Relaxed structures from a DFT study of these cases:
- Pt on Si's site with added H near the interface of SiO2 on Si(001)
- Pt on Si's site near the interface of SiO2 on Si(001)

They can include metastable forms and reference structures, such as a clean host or a free molecule. Learned potentials proposed many of the starting structures, and made any amorphous part.

A periodic cell (H7O86PtSi165, charge +1), relaxed in r2SCAN:
259
Lattice="12.1738 0 0 0 12.1738 0 -0.3008 0.1299 29.8115" pbc="T T T"
O 0.985 8.314 0
O 5.988 6.056 0.102
Si 9.376 11.236 0.1
O 3.828 1.372 0.215
Si 2.48 8.938 0.399
Si 2.276 0.911 0.532
O 10.43 10.072 0.471
Si 4.498 5.539 0.633
Si 11.745 7.662 0.624
Si 7.131 10.551 0.619
Si 5.306 1.907 0.695
Si 11.923 3.894 0.726
Si 7.477 6.604 0.664
Si 9.575 3.268 0.885
O 9.896 0.285 1.013
Si 2.337 10.968 1.676
Si 3.534 7.327 1.821
Si 6.13 0.062 1.918
Si 1.13 2.419 1.944
Si 7.218 8.575 1.926
Si 10.921 9.415 1.914
Si 8.428 4.95 2.029
Si 12.117 5.854 1.977
Si 4.835 3.722 2.066
Si 9.676 1.379 2.211
Si 4.189 11.543 3.14
Si 5.341 7.995 3.237
Si 0.528 10.4 3.155
Si 2.933 3.124 3.311
Si 1.779 6.624 3.254
Si 9.053 9.078 3.324
Si 7.819 0.671 3.428
Si 11.597 1.765 3.442
Si 6.657 4.268 3.407
Si 10.261 5.54 3.379
Si 1.136 8.532 4.536
Si 3.558 1.202 4.555
Si 6.006 6.163 4.638
Si 4.765 9.787 4.628
Si 10.89 3.662 4.683
Si 2.376 4.901 4.718
Si 8.453 10.945 4.665
Si -0.038 12.089 4.714
Si 7.218 2.462 4.784
Si 9.662 7.328 4.754
Si 1.79 0.586 6.007
Si 5.344 1.808 6.016
Si 0.53 4.288 6.04
Si 4.214 5.51 6.034
Si 11.532 7.956 6.013
Si 2.94 9.138 5.967
Si 6.608 10.353 6.012
Si 10.272 11.539 6.042
Si 9.082 3.053 6.07
Si 7.812 6.722 6.058
Si 9.676 1.21 7.393
Si 1.148 2.43 7.353
Si 4.792 3.653 7.37
Si 8.447 4.885 7.402
Si -0.065 6.119 7.384
Si 3.578 7.335 7.373
Si 7.217 8.544 7.414
Si 10.885 9.738 7.415
Si 2.364 10.946 7.375
Si 5.993 12.172 7.386
Si 7.833 0.622 8.735
Si 11.505 1.833 8.738
Si 2.97 3.032 8.713
Si 6.623 4.242 8.743
Si 10.28 5.518 8.75
Si 1.76 6.71 8.741
Si 5.393 7.924 8.769
Si 9.054 9.133 8.781
Si 0.534 10.381 8.75
Si 4.172 11.54 8.753
Si 3.566 1.215 10.089
Si 7.252 2.444 10.117
Si 10.879 3.673 10.088
Si 2.393 4.86 10.067
Si 6.036 6.075 10.1
Si 1.124 8.534 10.082
Si 4.779 9.732 10.139
Si 8.433 10.983 10.108
Si -0.079 12.204 10.121
Si 9.641 7.291 10.15
Si 5.405 1.808 11.433
Si 1.749 0.622 11.481
Si 9.073 3.103 11.489
Si 0.587 4.227 11.451
Si 4.215 5.434 11.472
Si 7.819 6.672 11.53
Si 11.496 7.942 11.471
Si 2.914 9.109 11.472
Si 6.604 10.377 11.472
Si 10.25 11.621 11.466
Si 9.683 1.295 12.839
Si 4.858 3.599 12.841
Si -0.059 6.081 12.775
Si 3.575 7.288 12.81
Si 7.153 8.534 12.807
Si 10.799 9.764 12.786
Si 2.309 10.935 12.802
Si 5.989 12.202 12.834
Si 1.184 2.432 12.906
Si 8.481 4.877 12.943
Pt 2.153 5.487 13.313
Si 8.959 9.188 14.145
Si 0.446 10.352 14.118
Si 4.13 11.533 14.144
Si 7.815 0.751 14.159
Si 5.332 7.961 14.213
Si 11.486 1.909 14.251
Si 3.081 2.975 14.281
Si 6.601 4.221 14.299
Si 10.393 5.551 14.258
H 1.02 7.375 15.107
Si 8.338 11.072 15.434
Si 5.984 6.156 15.508
Si 9.724 7.443 15.504
Si -0.144 12.155 15.471
Si 2.52 4.886 15.562
Si 4.735 9.775 15.59
Si 3.595 1.074 15.651
Si 10.925 3.726 15.672
Si 0.901 8.709 15.739
Si 7.151 2.383 15.764
Si 7.939 6.59 16.683
Si 1.75 0.142 16.833
Si 6.424 10.924 16.794
Si 10.191 11.502 16.778
Si 8.884 3.549 16.914
Si 0.673 4.409 16.93
Si 2.795 9.397 16.896
Si 5.538 1.049 17.024
Si 4.279 5.636 17.007
O 8.276 5.056 17.143
Si 11.135 8.591 17.052
O 2.333 10.887 17.392
O 10.535 10.046 17.456
O 0.38 5.877 17.577
H 4.666 4.365 17.695
H 9.919 0.315 17.856
O 7.829 7.616 17.942
O 1.225 0.871 18.185
O 1.118 3.468 18.192
O 3.042 8.464 18.23
O 6.896 10.163 18.181
O 9.223 3.097 18.449
O 11.27 7.884 18.512
Si 4.126 7.335 18.691
Si 7.025 8.685 18.843
Si 11.692 6.37 18.863
Si 1.597 2.177 19.05
O 10.377 5.451 18.955
O 5.523 8.104 18.979
Si 4.611 1.357 19.226
O 3.21 2.216 19.238
Si 9.665 4.158 19.609
O 4.323 12.031 19.809
O 5.635 2.146 20.199
O 0.419 6.309 20.18
O 3.71 6.719 20.152
O 7.834 8.825 20.225
O 0.796 2.057 20.447
O 8.396 4.673 20.43
O 10.755 3.443 20.52
H 2.135 11.017 20.598
O 6.062 5.726 20.801
O 10.611 0.891 21.125
O 8.017 1.482 21.067
H 2.408 7.964 21.113
O 8.736 11.156 21.122
Si 3.465 11.399 21.064
Si 11.544 2.225 21.197
Si 4.705 6.363 21.412
Si 6.57 2.036 21.519
Si 7.268 4.939 21.534
Si 8.134 9.715 21.547
Si 9.13 0.454 21.642
Si 0.538 6.928 21.671
O 4.217 10.108 21.684
O 1.702 8.042 21.761
O 6.745 3.525 22.126
O 11.312 7.624 22.056
O 3.357 0.365 22.209
O 5.073 7.715 22.202
O 4.002 5.254 22.344
O 6.731 9.844 22.328
O 9.208 9.043 22.526
O 5.879 1.074 22.634
O 0.797 5.663 22.643
Si 5.246 9.274 22.599
O 11.781 2.66 22.734
O 7.776 5.856 22.768
Si 4.355 1.14 23.214
O 3.921 2.689 23.168
O 9.965 4.574 23.205
Si 10.398 8.232 23.229
O 9.043 0.548 23.256
Si 3.882 4.231 23.597
Si 10.998 3.518 23.865
Si 8.953 5.655 23.865
O 9.738 7.04 24.116
Si 1.084 5.301 24.185
O 11.306 9.14 24.222
O 4.99 9.435 24.197
O 2.457 4.483 24.303
O 11.308 0.239 24.455
Si 9.858 0.935 24.589
O 4.263 0.451 24.683
O -0.096 4.334 24.748
O 5.051 4.509 24.688
O 10.1 2.523 24.762
O 1.158 6.666 25.029
O 1.712 11.993 24.958
O 4.815 7.05 25.128
O 8.38 5.106 25.262
Si 5.446 8.503 25.45
O 7.073 8.484 25.595
Si 0.234 12.156 25.599
Si 11.193 9.375 25.831
Si 3.101 12.274 25.758
O 9.066 0.432 25.882
Si 4.952 5.621 25.863
O 9.599 9.424 26.089
O -0.232 10.75 26.294
Si 1.129 7.374 26.479
O 2.273 8.519 26.504
O 0.325 1.316 26.559
O 11.875 8.133 26.638
Si 8.084 9.254 26.61
O 2.923 1.393 26.729
Si 7.749 5.065 26.741
O 3.324 11.003 26.728
O 3.679 5.258 26.769
O 6.284 5.743 26.76
O 7.462 10.738 26.813
O 4.833 8.969 26.88
O 7.458 3.542 27.18
Si 8.285 12.083 27.172
Si 3.338 9.476 27.252
Si 1.567 1.925 27.449
O 1.756 3.545 27.613
O 1.387 6.205 27.594
O 7.276 1.021 27.751
Si 2.479 5.003 27.809
O 8.742 5.857 27.756
O 8.184 8.458 28.014
Si 7.292 2.501 28.395
O 9.335 11.721 28.351
Si 8.751 7.138 28.78
O 3.036 9.378 28.844
O 1.282 1.205 28.879
H -0.148 4.264 29.13
O 5.904 2.598 29.242
H 6.036 10.463 29.193
O 8.571 2.779 29.34
O 3.163 5.145 29.277
O 10.281 7.404 29.317

A periodic cell (H7O86PtSi165, net moment 1 μB), relaxed in r2SCAN:
259
Lattice="12.1738 0 0 0 12.1738 0 -0.3008 0.1299 29.8115" pbc="T T T"
O 0.989 8.328 0.004
O 5.995 6.072 0.107
Si 9.381 11.25 0.11
O 3.834 1.389 0.212
Si 2.484 8.95 0.408
Si 2.284 0.925 0.54
O 10.44 10.09 0.478
Si 4.507 5.553 0.643
Si 11.749 7.678 0.633
Si 7.137 10.566 0.63
Si 5.312 1.923 0.7
Si 11.931 3.911 0.731
Si 7.483 6.618 0.676
Si 9.584 3.286 0.892
O 9.9 0.307 1.009
Si 2.345 10.983 1.682
Si 3.541 7.341 1.829
Si 6.136 0.08 1.924
Si 1.139 2.436 1.947
Si 7.226 8.591 1.936
Si 10.929 9.433 1.924
Si 8.437 4.966 2.037
Si 12.125 5.87 1.983
Si 4.845 3.737 2.074
Si 9.685 1.396 2.216
Si 4.195 11.562 3.147
Si 5.349 8.011 3.245
Si 0.536 10.417 3.164
Si 2.941 3.143 3.316
Si 1.787 6.642 3.262
Si 9.063 9.098 3.334
Si 7.828 0.691 3.433
Si 11.606 1.783 3.445
Si 6.667 4.285 3.414
Si 10.271 5.556 3.387
Si 1.146 8.551 4.545
Si 3.567 1.222 4.561
Si 6.016 6.179 4.646
Si 4.772 9.807 4.631
Si 10.902 3.678 4.689
Si 2.386 4.918 4.725
Si 8.463 10.968 4.673
Si -0.029 12.11 4.721
Si 7.229 2.481 4.79
Si 9.674 7.346 4.76
Si 1.799 0.61 6.014
Si 5.353 1.835 6.02
Si 0.541 4.307 6.048
Si 4.224 5.527 6.042
Si 11.542 7.974 6.022
Si 2.951 9.157 5.975
Si 6.614 10.376 6.013
Si 9.094 3.07 6.076
Si 7.824 6.738 6.063
Si 10.282 11.565 6.052
Si 9.694 1.236 7.411
Si 1.16 2.452 7.365
Si 4.798 3.673 7.383
Si 8.461 4.899 7.407
Si -0.053 6.138 7.392
Si 3.587 7.353 7.379
Si 7.222 8.565 7.407
Si 10.896 9.761 7.419
Si 2.377 10.97 7.379
Si 6.003 12.2 7.384
Si 7.84 0.645 8.74
Si 2.973 3.065 8.734
Si 6.636 4.263 8.746
Si 1.773 6.724 8.748
Si 11.52 1.872 8.761
Si 10.293 5.527 8.755
Si 5.409 7.939 8.768
Si 9.056 9.155 8.771
Si 0.548 10.406 8.753
Si 4.187 11.572 8.752
Si -0.058 0.058 10.127
Si 3.574 1.24 10.101
Si 7.259 2.465 10.126
Si 10.933 3.717 10.131
Si 2.399 4.885 10.1
Si 6.032 6.084 10.109
Si 9.644 7.313 10.131
Si 1.141 8.559 10.079
Si 4.792 9.76 10.12
Si 8.44 11.001 10.105
Si 5.41 1.84 11.45
Si 11.492 7.948 11.439
Si 2.96 9.1 11.449
Si 1.759 0.654 11.504
Si 9.094 3.121 11.482
Si 0.613 4.316 11.509
Si 4.227 5.455 11.472
Si 7.833 6.681 11.518
Si 6.613 10.389 11.469
Si 10.26 11.644 11.455
Si 9.695 1.31 12.836
Si 0.066 6.196 12.821
Si 3.484 7.224 12.801
Si 7.153 8.534 12.799
Si 10.795 9.768 12.752
Si 2.325 10.925 12.781
Si 5.994 12.216 12.831
Si 1.212 2.492 12.917
Si 4.839 3.631 12.855
Si 8.503 4.889 12.938
Si 8.965 9.194 14.128
Si 0.444 10.344 14.081
Si 4.133 11.539 14.138
Si 7.827 0.757 14.156
Si 11.508 1.919 14.237
Si 10.44 5.577 14.212
Si 5.311 7.928 14.164
Si 3.077 3.036 14.313
Si 6.616 4.227 14.289
Pt 1.768 6.843 14.339
Si 8.345 11.07 15.425
Si 5.987 6.153 15.502
Si 9.743 7.446 15.479
Si 4.753 9.753 15.544
Si -0.13 12.15 15.458
Si 3.592 1.095 15.633
Si 10.961 3.749 15.65
Si 2.546 4.932 15.607
H 0.637 6.969 15.625
Si 0.901 8.651 15.671
Si 7.171 2.392 15.761
Si 7.954 6.599 16.66
Si 1.773 0.1 16.819
Si 2.825 9.334 16.844
Si 6.422 10.913 16.775
Si 10.205 11.497 16.763
Si 8.92 3.568 16.891
Si 5.541 1.043 17.003
Si 0.724 4.354 16.956
Si 11.156 8.596 17.036
O 8.312 5.074 17.138
Si 4.349 5.542 17.056
O 2.317 10.81 17.334
O 10.556 10.047 17.459
O 0.389 5.793 17.651
H 9.934 0.313 17.84
H 4.865 4.341 17.783
O 7.836 7.619 17.929
O 1.274 0.773 18.216
O 1.066 3.369 18.221
O 3.063 8.392 18.171
O 6.887 10.159 18.172
O 9.263 3.116 18.431
O 11.313 7.874 18.488
Si 4.156 7.284 18.674
Si 7.027 8.681 18.829
Si 11.702 6.363 18.887
O 10.358 5.495 19.038
O 5.53 8.093 18.992
Si 1.6 2.102 19.063
Si 4.622 1.343 19.211
O 3.212 2.186 19.255
Si 9.678 4.152 19.615
O 4.345 12.016 19.811
O 5.639 2.134 20.198
O 0.436 6.335 20.203
O 3.719 6.712 20.155
O 7.839 8.824 20.215
O 0.803 1.981 20.468
O 10.778 3.423 20.512
O 8.393 4.61 20.452
H 2.148 11.005 20.587
O 6.072 5.719 20.81
O 10.604 0.877 21.145
O 8.018 1.487 21.086
H 2.426 7.961 21.128
O 8.721 11.156 21.123
Si 3.476 11.39 21.056
Si 11.552 2.202 21.199
Si 4.71 6.355 21.41
Si 6.562 2.031 21.521
Si 7.269 4.919 21.542
Si 8.133 9.708 21.538
Si 9.121 0.447 21.652
Si 0.557 6.935 21.693
O 4.221 10.1 21.688
O 1.744 8.024 21.805
O 6.721 3.517 22.145
O 11.338 7.647 22.077
O 3.356 0.354 22.206
O 5.075 7.702 22.213
O 4.01 5.243 22.346
O 6.737 9.826 22.333
O 9.216 9.046 22.517
O 5.874 1.065 22.637
Si 5.249 9.262 22.599
O 11.787 2.651 22.735
O 0.789 5.66 22.661
O 7.785 5.841 22.772
Si 4.349 1.131 23.211
O 3.914 2.681 23.18
O 9.985 4.582 23.21
Si 10.403 8.243 23.235
O 9.035 0.527 23.269
Si 3.887 4.226 23.6
Si 11.006 3.512 23.863
Si 8.964 5.656 23.866
O 9.74 7.048 24.115
Si 1.086 5.294 24.198
O 11.299 9.155 24.236
O 4.992 9.432 24.199
O 2.466 4.487 24.312
O 11.305 0.239 24.467
Si 9.853 0.933 24.593
O 4.259 0.443 24.682
O 5.055 4.505 24.694
O 10.093 2.522 24.752
O -0.086 4.316 24.758
O 1.15 6.66 25.043
O 1.707 11.994 24.965
O 4.821 7.049 25.131
O 8.396 5.112 25.269
Si 5.448 8.504 25.452
O 7.075 8.491 25.603
Si 0.231 12.162 25.61
Si 11.191 9.383 25.846
Si 3.099 12.274 25.76
O 9.066 0.44 25.892
Si 4.958 5.62 25.866
O 9.598 9.431 26.106
O -0.233 10.757 26.31
Si 1.129 7.376 26.489
O 2.274 8.521 26.506
O 0.327 1.325 26.565
O 11.876 8.139 26.646
Si 8.082 9.262 26.622
O 2.925 1.396 26.728
Si 7.761 5.073 26.746
O 3.323 11.004 26.73
O 3.685 5.263 26.775
O 6.292 5.745 26.759
O 7.46 10.747 26.82
O 4.833 8.971 26.881
O 7.471 3.549 27.183
Si 8.285 12.091 27.183
Si 3.338 9.478 27.257
Si 1.573 1.93 27.455
O 1.766 3.551 27.617
O 1.393 6.21 27.605
O 7.279 1.032 27.761
Si 2.488 5.01 27.82
O 8.747 5.871 27.761
O 8.179 8.466 28.024
Si 7.299 2.514 28.403
O 9.337 11.725 28.356
Si 8.754 7.149 28.792
O 3.039 9.382 28.847
O 1.29 1.21 28.882
H -0.143 4.281 29.133
O 5.908 2.615 29.244
H 6.047 10.478 29.199
O 8.578 2.795 29.346
O 3.174 5.154 29.283
O 10.285 7.422 29.321

A periodic cell (H7O86PtSi165, net moment 1 μB), relaxed in r2SCAN:
259
Lattice="12.1738 0 0 0 12.1738 0 -0.3008 0.1299 29.8115" pbc="T T T"
O 5.984 6.064 0.096
Si 9.37 11.243 0.103
O 3.822 1.383 0.204
Si 2.474 8.944 0.399
Si 2.271 0.919 0.531
O 10.427 10.082 0.471
Si 4.496 5.546 0.634
Si 11.74 7.671 0.628
Si 7.125 10.559 0.62
Si 5.3 1.916 0.69
Si 11.918 3.904 0.725
Si 7.472 6.61 0.666
Si 9.571 3.278 0.886
O 9.889 0.298 1.005
Si 2.332 10.977 1.673
Si 3.529 7.334 1.819
Si 6.123 0.073 1.915
Si 1.125 2.429 1.941
Si 7.214 8.583 1.925
Si 10.917 9.425 1.917
Si 8.423 4.958 2.03
Si 12.111 5.862 1.979
Si 4.832 3.73 2.064
Si 9.671 1.388 2.211
Si 4.182 11.555 3.137
Si 5.335 8.004 3.235
Si 0.524 10.411 3.157
Si 2.929 3.136 3.308
Si 1.774 6.635 3.255
Si 9.048 9.087 3.325
Si 7.813 0.682 3.425
Si 11.591 1.777 3.441
Si 6.652 4.276 3.407
Si 10.256 5.549 3.382
Si 1.132 8.544 4.538
Si 3.554 1.215 4.553
Si 6 6.172 4.636
Si 4.757 9.8 4.62
Si 10.883 3.671 4.688
Si 2.372 4.911 4.717
Si 8.446 10.956 4.664
Si -0.042 12.103 4.715
Si 7.211 2.471 4.784
Si 9.658 7.338 4.756
Si 1.787 0.604 6.007
Si 5.337 1.824 6.018
Si 0.527 4.301 6.041
Si 4.21 5.522 6.034
Si 11.528 7.968 6.015
Si 2.937 9.151 5.967
Si 6.595 10.366 6.005
Si 10.266 11.553 6.039
Si 9.071 3.063 6.073
Si 7.804 6.731 6.056
Si 9.675 1.221 7.397
Si 1.148 2.446 7.359
Si 4.784 3.668 7.375
Si 8.434 4.895 7.406
Si -0.069 6.13 7.385
Si 3.572 7.347 7.373
Si 7.2 8.558 7.402
Si 10.881 9.755 7.412
Si 2.363 10.964 7.372
Si 5.984 12.185 7.383
Si 7.824 0.631 8.732
Si 11.502 1.855 8.739
Si 2.963 3.065 8.728
Si 10.272 5.518 8.742
Si 1.758 6.72 8.741
Si 0.534 10.402 8.745
Si 6.607 4.261 8.754
Si 5.389 7.929 8.772
Si 9.034 9.148 8.759
Si 4.169 11.557 8.757
Si -0.07 0.055 10.118
Si 3.566 1.239 10.092
Si 7.247 2.455 10.116
Si 10.912 3.695 10.102
Si 2.377 4.883 10.097
Si 5.996 6.081 10.131
Si 9.62 7.308 10.113
Si 1.117 8.553 10.07
Si 4.769 9.741 10.135
Si 8.425 10.989 10.102
Si 5.406 1.83 11.441
Si 11.456 7.944 11.415
Si 10.251 11.633 11.448
Si 1.752 0.666 11.49
Si 9.085 3.106 11.466
Si 0.574 4.308 11.475
Si 4.171 5.463 11.512
Si 7.82 6.671 11.514
Si 2.918 9.091 11.468
Si 6.598 10.374 11.472
Si 10.806 9.769 12.747
Si 9.697 1.302 12.825
Si 4.854 3.626 12.848
Si 0.074 6.212 12.773
Si 7.147 8.518 12.801
Si 2.318 10.946 12.771
Si 5.998 12.21 12.832
Si 1.207 2.509 12.897
Si 8.512 4.876 12.923
Si 3.45 7.256 12.871
Si 8.97 9.184 14.114
Si 0.467 10.325 14.082
Si 4.141 11.518 14.129
Si 7.841 0.74 14.156
Si 11.521 1.911 14.219
Si 10.461 5.565 14.188
Si 5.309 7.922 14.187
Si 3.103 2.984 14.288
Si 6.634 4.22 14.283
Pt 1.759 6.564 14.378
Si 9.74 7.417 15.441
Si 8.37 11.054 15.428
Si -0.097 12.152 15.432
Si 5.996 6.132 15.511
Si 1.021 8.548 15.516
Si 3.606 1.061 15.638
Si 10.978 3.739 15.628
Si 4.76 9.752 15.558
Si 7.189 2.383 15.755
Si 2.702 4.793 15.752
H 2.677 6.6 15.776
Si 7.969 6.588 16.654
Si 10.268 11.45 16.73
Si 2.803 9.318 16.811
Si 6.443 10.908 16.772
Si 1.785 12.242 16.83
Si 8.941 3.56 16.885
Si 11.252 8.501 16.904
Si 5.561 1.035 17
Si 0.734 4.317 16.957
O 8.332 5.065 17.134
Si 4.49 5.43 17.174
O 10.717 9.982 17.312
O 2.327 10.787 17.363
O 0.454 5.778 17.615
H 10.001 0.188 17.874
H 5.156 4.326 17.926
O 7.84 7.607 17.924
O 3.066 8.316 18.103
O 1.273 0.749 18.219
O 1.035 3.338 18.232
O 6.911 10.154 18.17
O 9.287 3.108 18.424
O 11.382 7.85 18.397
Si 4.176 7.262 18.671
Si 11.753 6.352 18.845
Si 7.036 8.675 18.823
O 10.413 5.475 18.995
O 5.532 8.104 18.982
Si 1.598 2.075 19.066
Si 4.627 1.337 19.201
O 3.212 2.177 19.236
Si 9.71 4.154 19.599
O 4.353 12.011 19.804
O 5.634 2.135 20.193
O 0.46 6.34 20.18
O 3.73 6.724 20.163
O 7.843 8.813 20.213
O 8.427 4.639 20.428
O 0.813 1.961 20.478
O 10.795 3.422 20.511
H 2.156 10.999 20.583
O 6.088 5.721 20.795
O 10.606 0.873 21.137
O 8.016 1.467 21.062
H 2.44 7.957 21.132
O 8.738 11.143 21.123
Si 3.485 11.383 21.05
Si 11.558 2.193 21.198
Si 4.728 6.356 21.408
Si 6.57 2.028 21.507
Si 7.293 4.925 21.519
Si 8.14 9.698 21.535
Si 9.125 0.441 21.643
Si 0.567 6.933 21.675
O 4.229 10.092 21.682
O 1.749 8.025 21.799
O 6.753 3.517 22.116
O 11.344 7.639 22.059
O 3.368 0.349 22.199
O 5.099 7.698 22.215
O 4.029 5.24 22.339
O 6.745 9.83 22.33
O 9.217 9.025 22.514
O 5.884 1.073 22.633
O 0.795 5.654 22.641
Si 5.259 9.261 22.596
O 11.791 2.639 22.736
O 7.798 5.841 22.757
Si 4.357 1.131 23.205
O 3.918 2.68 23.169
O 9.983 4.565 23.204
Si 10.412 8.229 23.223
O 9.033 0.539 23.259
Si 3.894 4.224 23.591
Si 11.011 3.504 23.861
Si 8.969 5.647 23.858
O 9.757 7.032 24.107
Si 1.09 5.294 24.18
O 11.304 9.146 24.224
O 4.996 9.43 24.195
O 2.471 4.489 24.297
O 11.302 0.227 24.455
Si 9.853 0.928 24.587
O 4.261 0.444 24.676
O -0.08 4.316 24.746
O 5.059 4.499 24.689
O 10.104 2.515 24.759
O 1.152 6.66 25.024
O 1.708 11.988 24.953
O 4.816 7.045 25.126
O 8.391 5.108 25.259
Si 5.446 8.498 25.448
O 7.073 8.481 25.596
Si 0.231 12.153 25.597
Si 11.191 9.374 25.833
Si 3.098 12.269 25.75
O 9.064 0.432 25.883
Si 4.956 5.615 25.86
O 9.598 9.422 26.092
O -0.232 10.748 26.298
Si 1.129 7.37 26.473
O 2.272 8.515 26.495
O 0.324 1.316 26.552
O 11.875 8.13 26.634
Si 8.082 9.255 26.612
O 2.921 1.389 26.721
Si 7.757 5.067 26.737
O 3.322 10.998 26.719
O 3.684 5.253 26.767
O 6.29 5.743 26.753
O 7.459 10.74 26.809
O 4.83 8.965 26.876
O 7.464 3.544 27.174
Si 3.335 9.473 27.248
Si 8.281 12.085 27.174
Si 1.567 1.923 27.445
O 1.759 3.543 27.606
O 1.39 6.202 27.587
O 7.272 1.026 27.748
Si 2.482 5.001 27.808
O 8.744 5.864 27.752
O 8.178 8.461 28.015
Si 7.29 2.507 28.393
O 9.329 11.722 28.35
Si 8.748 7.141 28.784
O 3.029 9.378 28.838
O 1.279 1.205 28.872
H -0.155 4.276 29.128
O 5.897 2.605 29.231
H 6.038 10.472 29.188
O 8.566 2.786 29.339
O 3.163 5.147 29.273
O 10.277 7.414 29.316
O 0.678 8.45 29.808
